Relaxed structures from a DFT study of these cases:
- bis(acetylacetonato)dicarbonylruthenium adsorbed on a full inhibitor layer of butanethiol (bound by BuSH → C4H9S* + ½ H2; 6.1 per nm²) on bare Cu(111)
- the reaction Ru(acac)2(CO)2 → Ru(acac)(CO)2* + acac* (Ru(acac)2(CO)2 = bis(acetylacetonato)dicarbonylruthenium) at a full inhibitor layer of butanethiol (bound by BuSH → C4H9S* + ½ H2; 6.1 per nm²) on bare Cu(111)
- the reaction [C4H9S]* + Ru(acac)2(CO)2 → acac* + [C4H9S]Ru(acac)(CO)2 (Ru(acac)2(CO)2 = bis(acetylacetonato)dicarbonylruthenium) at a full inhibitor layer of butanethiol (bound by BuSH → C4H9S* + ½ H2; 6.1 per nm²) on bare Cu(111)
- bis(acetylacetonato)dicarbonylruthenium adsorbed on a full inhibitor layer of butanethiol (bound by BuSH → C4H9S* + ½ H2; 6.1 per nm²), less one molecule per cell, on bare Cu(111)
- the reaction [C4H9S]* + Ru(acac)2(CO)2 → acac* + [C4H9S]Ru(acac)(CO)2 (Ru(acac)2(CO)2 = bis(acetylacetonato)dicarbonylruthenium) at a full inhibitor layer of butanethiol (bound by BuSH → C4H9S* + ½ H2; 6.1 per nm²), less one molecule per cell, on bare Cu(111)

They can include metastable forms and reference structures, such as a clean host or a free molecule. Learned potentials proposed many of the starting structures, and made any amorphous part.

A slab (C44Cu108H86O6RuS8), relaxed in r2SCAN+rVV10 with the first 54 atoms held:
253
Lattice="13.0813 0 0 -6.5407 11.3288 0 0 0 32.5" pbc="T T F"
Cu 2.907 0 6
Cu 7.267 0 6
Cu 11.628 0 6
Cu 0.727 1.259 6
Cu 5.087 1.259 6
Cu 9.448 1.259 6
Cu -1.454 2.518 6
Cu 2.907 2.518 6
Cu 7.267 2.518 6
Cu 0.727 3.776 6
Cu 5.087 3.776 6
Cu 9.448 3.776 6
Cu -1.454 5.035 6
Cu 2.907 5.035 6
Cu 7.267 5.035 6
Cu -3.634 6.294 6
Cu 0.727 6.294 6
Cu 5.087 6.294 6
Cu -1.454 7.553 6
Cu 2.907 7.553 6
Cu 7.267 7.553 6
Cu -3.634 8.811 6
Cu 0.727 8.811 6
Cu 5.087 8.811 6
Cu -5.814 10.07 6
Cu -1.453 10.07 6
Cu 2.907 10.07 6
Cu 1.454 0 8.056
Cu 5.814 0 8.056
Cu 10.174 0 8.056
Cu -0.727 1.259 8.056
Cu 3.634 1.259 8.056
Cu 7.994 1.259 8.056
Cu 1.454 2.518 8.056
Cu 5.814 2.518 8.056
Cu 10.174 2.518 8.056
Cu -0.727 3.776 8.056
Cu 3.634 3.776 8.056
Cu 7.994 3.776 8.056
Cu -2.907 5.035 8.056
Cu 1.454 5.035 8.056
Cu 5.814 5.035 8.056
Cu -0.727 6.294 8.056
Cu 3.634 6.294 8.056
Cu 7.994 6.294 8.056
Cu -2.907 7.553 8.056
Cu 1.454 7.553 8.056
Cu 5.814 7.553 8.056
Cu -5.087 8.811 8.056
Cu -0.727 8.811 8.056
Cu 3.634 8.811 8.056
Cu -2.907 10.07 8.056
Cu 1.454 10.07 8.056
Cu 5.814 10.07 8.056
Cu 2.177 1.245 10.134
Cu 6.522 1.24 10.144
Cu 10.877 1.237 10.122
Cu -0.007 2.496 10.078
Cu 4.361 2.52 10.115
Cu 8.714 2.519 10.103
Cu 2.189 3.745 10.094
Cu 6.524 3.742 10.102
Cu 10.886 3.754 10.072
Cu -0.028 5.023 10.076
Cu 4.357 5.025 10.102
Cu 8.72 5.028 10.099
Cu -2.189 6.304 10.092
Cu 2.188 6.303 10.096
Cu 6.516 6.303 10.107
Cu -0.007 7.544 10.078
Cu 4.359 7.526 10.129
Cu 8.719 7.529 10.103
Cu -2.193 8.804 10.14
Cu 2.17 8.797 10.137
Cu 6.532 8.808 10.137
Cu -4.361 10.066 10.1
Cu 0.005 10.061 10.107
Cu 4.368 10.069 10.107
Cu -2.174 11.309 10.098
Cu 2.176 11.312 10.094
Cu 6.542 11.315 10.116
Cu 9.429 1.258 12.15
Cu 11.607 2.552 12.084
Cu 0.719 3.789 12.081
Cu -1.446 5.012 12.091
Cu 2.86 5.03 12.099
Cu 7.283 5.019 12.052
Cu 0.726 6.244 12.083
Cu -1.431 7.48 12.15
Cu 2.901 10.103 12.119
Cu -3.606 11.26 12.14
Cu 0.772 1.284 12.156
Cu 5.063 1.271 12.169
Cu 2.897 2.604 12.188
Cu 7.261 2.564 12.164
Cu 9.459 3.747 12.166
Cu 5.094 3.774 12.196
Cu -3.609 6.296 12.176
Cu 5.08 6.262 12.224
Cu 2.87 7.464 12.207
Cu 7.266 7.462 12.152
Cu -3.624 8.784 12.151
Cu 0.726 8.762 12.164
Cu 5.101 8.784 12.155
Cu -5.807 10.115 12.153
Cu -1.437 10.106 12.157
Cu 0.73 11.263 12.157
Cu 5.076 11.294 12.181
S -0.672 1.226 13.886
S 3.392 1.24 13.936
S 7.893 1.248 13.935
S -0.803 8.795 13.933
S 3.623 8.776 13.901
S 7.937 8.757 13.903
S 10.09 5.003 13.997
S 5.013 4.973 14.129
H 7.269 4.199 14.524
H -0.806 5.859 14.611
H 7.159 5.963 14.644
H -0.856 4.085 14.707
C 6.675 5.024 14.93
C -1.397 5.004 14.952
H 5.305 0.527 15.226
H 9.833 0.496 15.162
H 5.113 2.293 15.231
H 9.641 2.26 15.242
H 0.882 0.027 15.267
C 4.586 1.341 15.344
C 9.115 1.304 15.329
H 4.748 7.246 15.342
H -3.447 7.727 15.257
H 0.893 7.83 15.347
H 5.588 8.807 15.289
H -3.344 9.496 15.314
H 1.056 9.589 15.251
C 4.612 8.33 15.399
C -4.028 8.646 15.38
C 0.342 8.774 15.394
C -0.108 0.445 15.461
H 5.735 10.958 15.669
H 0.649 2.233 16.36
C 6.612 4.91 16.441
C -1.676 5.104 16.436
C -0.096 1.461 16.585
H -1.068 1.968 16.63
H 8.562 4.041 16.576
H -2.301 5.983 16.63
H 3.662 9.82 16.63
H 7.892 0.182 16.689
H 3.3 0.301 16.713
C 8.392 1.158 16.656
C 3.833 1.259 16.66
H 7.597 1.909 16.727
H 3.065 2.042 16.687
H 6.078 3.995 16.724
H 8.557 5.777 16.655
H 7.535 7.825 16.663
H -1.22 8.141 16.727
H 2.941 8.226 16.739
C -4.834 8.657 16.666
C 3.901 8.748 16.669
C -0.452 8.921 16.68
H -5.433 9.573 16.709
H -0.991 9.877 16.657
H -2.256 4.235 16.768
H 6.044 5.75 16.861
H 0.203 6.045 16.873
C 8.025 4.89 17.01
H 0.206 4.31 17.099
C -0.398 5.21 17.252
H 2.725 5.937 17.614
H 10.176 0.605 17.735
H 3.985 4.687 17.661
H 5.54 0.646 17.825
H 5.253 2.371 17.837
H 5.695 8.988 17.828
H 1.25 9.562 17.838
H 1.215 0.391 17.916
C 0.204 0.814 17.934
C 9.331 1.296 17.852
C 4.746 1.4 17.875
H 9.763 2.304 17.855
H 4.988 7.392 17.941
H -3.399 7.63 17.904
C 4.74 8.459 17.91
C -3.953 8.577 17.91
C 0.417 8.856 17.934
H -3.196 9.368 17.87
H 0.874 7.863 18.014
H 2.31 4.317 18.133
H 6.061 11.298 18.084
C 3.101 5.07 18.165
C 8.08 4.827 18.526
C -0.696 5.407 18.728
H 7.577 3.93 18.901
H 9.112 4.807 18.889
H -1.307 6.303 18.873
H 0.736 2.642 18.991
H 7.587 5.695 18.971
C 0.068 1.784 19.098
H -1.259 4.559 19.126
H 8.261 0 19.229
C 8.629 1.028 19.177
C 3.988 1.274 19.19
H -0.952 2.173 19.161
C -4.749 8.698 19.203
C 4.04 8.854 19.201
C -0.363 9.157 19.207
H 3.832 9.928 19.229
H -0.758 10.177 19.196
H 3.495 0.3 19.268
H 7.768 1.689 19.305
H 3.215 2.045 19.268
H 0.212 5.524 19.321
H 7.557 7.929 19.262
H 3.086 8.332 19.304
H -1.211 8.478 19.319
H -5.25 9.668 19.267
H 5.39 4.868 19.468
C 3.36 5.455 19.593
H 9.298 1.179 20.027
H 0.3 1.3 20.049
H 4.653 1.383 20.05
C 4.641 5.291 20.125
H -4.105 8.596 20.08
H 4.648 8.61 20.076
H 0.263 9.05 20.094
O 2.347 5.921 20.212
H 6.993 4.711 21.188
H -2.089 6.273 21.214
C 5.069 5.664 21.407
H 7.048 6.439 21.545
H 2.314 1.75 21.683
H -2.44 4.58 21.655
C 6.521 5.505 21.763
C -1.902 5.483 21.94
O 0.274 6.312 22.028
C 2.354 8.186 22.041
O 2.357 9.331 21.953
C -0.422 5.247 22.061
H -0.709 3.157 22.222
C 0.042 3.936 22.224
Ru 2.319 6.339 22.239
O 4.363 6.172 22.334
C 1.37 3.525 22.375
O 2.391 4.284 22.405
H 0.787 1.446 22.544
C 1.682 2.063 22.517
H 6.616 5.31 22.83
H -2.283 5.825 22.906
H 2.261 1.909 23.43
C 2.202 6.572 24.077
O 2.127 6.701 25.214

A slab (C44Cu108H86O6RuS8), relaxed in r2SCAN+rVV10 with the first 54 atoms held:
253
Lattice="13.0813 0 0 -6.5407 11.3288 0 0 0 32.5" pbc="T T F"
Cu 2.907 0 6
Cu 7.267 0 6
Cu 11.628 0 6
Cu 0.727 1.259 6
Cu 5.087 1.259 6
Cu 9.448 1.259 6
Cu -1.454 2.518 6
Cu 2.907 2.518 6
Cu 7.267 2.518 6
Cu 0.727 3.776 6
Cu 5.087 3.776 6
Cu 9.448 3.776 6
Cu -1.454 5.035 6
Cu 2.907 5.035 6
Cu 7.267 5.035 6
Cu -3.634 6.294 6
Cu 0.727 6.294 6
Cu 5.087 6.294 6
Cu -1.454 7.553 6
Cu 2.907 7.553 6
Cu 7.267 7.553 6
Cu -3.634 8.811 6
Cu 0.727 8.811 6
Cu 5.087 8.811 6
Cu -5.814 10.07 6
Cu -1.453 10.07 6
Cu 2.907 10.07 6
Cu 1.454 0 8.056
Cu 5.814 0 8.056
Cu 10.174 0 8.056
Cu -0.727 1.259 8.056
Cu 3.634 1.259 8.056
Cu 7.994 1.259 8.056
Cu 1.454 2.518 8.056
Cu 5.814 2.518 8.056
Cu 10.174 2.518 8.056
Cu -0.727 3.776 8.056
Cu 3.634 3.776 8.056
Cu 7.994 3.776 8.056
Cu -2.907 5.035 8.056
Cu 1.454 5.035 8.056
Cu 5.814 5.035 8.056
Cu -0.727 6.294 8.056
Cu 3.634 6.294 8.056
Cu 7.994 6.294 8.056
Cu -2.907 7.553 8.056
Cu 1.454 7.553 8.056
Cu 5.814 7.553 8.056
Cu -5.087 8.811 8.056
Cu -0.727 8.811 8.056
Cu 3.634 8.811 8.056
Cu -2.907 10.07 8.056
Cu 1.454 10.07 8.056
Cu 5.814 10.07 8.056
Cu 2.166 1.243 10.143
Cu 6.533 1.244 10.145
Cu -0.016 2.528 10.108
Cu 4.351 2.521 10.112
Cu 8.716 2.497 10.082
Cu 6.522 3.738 10.117
Cu 2.161 3.75 10.121
Cu 10.901 3.773 10.098
Cu -0.027 5.028 10.076
Cu 4.355 5.016 10.099
Cu 8.702 5.018 10.069
Cu -2.186 6.273 10.081
Cu 2.157 6.279 10.077
Cu 6.519 6.296 10.112
Cu -0.009 7.519 10.091
Cu 4.369 7.525 10.082
Cu 8.718 7.536 10.082
Cu 2.168 8.816 10.105
Cu 6.535 8.796 10.139
Cu -4.349 10.055 10.1
Cu 0.006 10.064 10.088
Cu 4.37 10.077 10.11
Cu -2.178 11.311 10.095
Cu 2.199 11.314 10.114
Cu 6.545 11.317 10.097
Cu 10.908 1.278 10.174
Cu -2.169 8.77 10.159
Cu 2.877 7.497 12.044
Cu 5.084 1.282 12.148
Cu 9.418 3.792 12.072
Cu 2.892 5.034 12.11
Cu 7.292 5.02 12.101
Cu 9.434 6.23 12.076
Cu -3.602 8.738 12.144
Cu 0.714 8.756 12.12
Cu -5.81 10.102 12.125
Cu -1.449 10.116 12.124
Cu -3.638 11.251 12.139
Cu 0.746 11.25 12.142
Cu 0.706 1.305 12.156
Cu 9.472 1.288 12.172
Cu 2.887 2.598 12.179
Cu 7.279 2.564 12.192
Cu -1.473 2.73 12.222
Cu 0.73 3.828 12.164
Cu 5.122 3.782 12.211
Cu 0.797 6.256 12.199
Cu 5.097 6.277 12.185
Cu -1.454 7.308 12.193
Cu 7.275 7.47 12.18
Cu 5.078 8.774 12.151
Cu 2.919 10.078 12.167
Cu 5.095 11.272 12.163
S -1.032 5.132 13.195
S 3.552 1.186 13.894
S 7.948 1.181 13.923
S 12.272 1.207 13.911
S -0.78 8.846 13.856
S 7.995 8.765 13.907
S 3.566 8.78 13.99
S 4.911 5.093 14.148
Cu 3.027 6.481 14.213
H 7.574 3.998 14.824
H 1.715 4.231 14.859
H 6.832 6.373 14.894
C -0.826 5.597 14.958
H 5.427 0.299 15.129
H 0.208 5.926 15.09
H -1.463 6.477 15.069
H 5.347 9.91 15.137
H -3.505 7.491 15.204
H 1.012 8.044 15.246
H 5.515 8.158 15.238
H 0.96 9.808 15.208
H -5.805 11.202 15.182
H 9.741 0.287 15.262
C 4.696 1.081 15.347
H 1.093 1.587 15.307
C 6.236 5.576 15.349
C -3.951 8.48 15.345
C 0.351 8.908 15.32
C 4.809 8.982 15.342
H -3.154 9.222 15.267
C 0.289 0.856 15.359
C 9.066 1.134 15.402
H 5.223 2.038 15.373
H 9.664 2.049 15.367
H 3.161 3.45 15.458
C 7.104 4.397 15.731
C 2.222 3.91 15.772
H -2.184 4.142 15.778
H -0.489 3.72 15.95
C -1.192 4.555 15.99
H 6.466 3.598 16.128
H 5.691 5.978 16.208
O 2.417 6.236 16.221
H 1.632 3.156 16.289
H 8.765 5.598 16.392
C 3.927 0.821 16.629
H -1.163 8.056 16.568
C -4.721 8.592 16.645
C -0.447 8.884 16.606
H -3.031 11.136 16.609
H 7.701 0.084 16.682
C -0.467 0.919 16.676
C 8.257 1.027 16.681
H 3.07 1.495 16.686
H 7.506 1.823 16.707
H 11.972 1.804 16.702
C 2.49 5.068 16.685
H 7.554 7.854 16.659
H 3.393 8.159 16.733
C 4.121 8.973 16.691
H -5.207 9.573 16.681
H -1.046 9.798 16.688
H 11.941 0.06 16.754
H 8.876 3.907 16.828
C 8.178 4.747 16.759
H 3.556 9.903 16.821
C -1.173 5.221 17.364
H -1.942 6.002 17.371
H -0.215 5.738 17.501
H 1.061 7.825 17.721
H 5.569 7.802 17.749
H 5.936 9.51 17.737
H 1.245 0.174 17.763
H 5.648 0.341 17.845
C 0.43 8.71 17.842
C 5.114 8.796 17.833
H -3.004 9.12 17.824
H 9.875 0.319 17.921
C 0.479 0.949 17.876
C 4.784 1.011 17.878
C 9.125 1.115 17.933
H 1.022 1.901 17.88
H 5.196 2.029 17.874
H 9.69 2.052 17.906
H -3.396 7.417 17.865
C -3.841 8.418 17.878
H 1.116 9.559 17.939
H 3.224 3.656 18.046
C 2.889 4.688 18.001
C 7.625 5.046 18.147
H 6.954 5.908 18.143
H 10.756 3.706 18.406
H 7.054 4.192 18.524
C -1.4 4.276 18.528
H -0.572 3.569 18.617
H 8.426 5.254 18.861
H -1.062 7.696 19.055
C -0.415 8.576 19.098
C -0.236 0.765 19.208
C 4 0.778 19.164
C 8.319 1.04 19.223
H 3.162 1.475 19.247
C 2.891 5.314 19.241
C -4.596 8.623 19.186
C 4.444 8.936 19.185
H -5.028 9.626 19.24
H -2.956 11.096 19.193
H 7.773 0.095 19.295
H 12.015 1.468 19.309
H 7.584 1.849 19.274
H 7.666 7.908 19.287
H 3.648 8.198 19.283
H -1.047 9.454 19.269
H 3.996 9.926 19.3
H 5.89 11.091 19.298
H -1.466 4.826 19.467
O 2.333 6.447 19.5
H 0.445 0.92 20.049
H 4.632 0.905 20.046
H 4.138 3.729 20.01
H -3.933 8.498 20.046
H 0.218 8.487 19.996
H 5.146 8.794 20.012
H 8.963 1.111 20.101
C 3.579 4.591 20.368
H -0.544 3.041 20.936
H 4.267 5.282 20.862
H 2.851 4.262 21.112
O 0.538 5.259 21.206
Ru 1.527 7.068 21.304
C 2.282 8.765 21.379
O 2.661 9.833 21.575
C -0.738 3.43 21.932
C -0.397 4.889 21.989
H -1.769 3.235 22.221
H -0.084 2.897 22.629
C 2.684 6.564 22.625
O 0.05 7.787 22.561
C -1.1 5.718 22.87
C -0.895 7.088 23.053
H -2.373 8.598 23.263
H -1.913 5.266 23.42
O 3.437 6.359 23.474
C -1.857 7.874 23.897
H -2.593 7.24 24.383
H -1.302 8.441 24.644
